- ZrVSb, (100) surface slab, about 8 Å thick (on the ordered crystal's own axes), with Bi for the outermost Sb: PBEsol mean distance to the nearest neighbour 2.722 Å, height between the outermost atoms 7.005 Å, distance from a replaced site to the nearest atom of the rest of the film 2.896 Å
- TaVMo6 in P4/mmm, neutral V-on-Mo antisite (site 2 of 3), 32-atom cell: HSE06 density of states within about 0.4 eV of the Fermi level 0.423 states/eV per atom
- FeZn2 in I41/amd, (001) surface, 16.3 Å film: HSE06 density of states within about 0.2 eV of the Fermi level 0.231 states/eV per atom, spin polarisation near the Fermi level -3.50 %, largest spin moment on one atom 3.033 μB
- MgMo4Ir5 in #123, (101) face, 11.0 Å film: r2SCAN surface energy 2.99 J/m²
- BaRh2Zn2 in #139, (100) face, 9.0 Å film: PBEsol work function 3.66 eV
- Hf5Si3 in P63/mcm, Ga substituting for Si, 1 in 12: SCAN density of states within about 0.4 eV of the Fermi level 0.451 states/eV per atom
- AuGaS2 in #166: HSE06 calculated widest gap near the Fermi level 1.547 eV, calculated gap between filled and empty levels 1.547 eV
- MgTaIrZn in F-43m: r2SCAN lattice constant a 6.286 Å, density 12.38 g/cm³, mean distance to the nearest neighbour 2.722 Å, shortest distance between two atoms 2.722 Å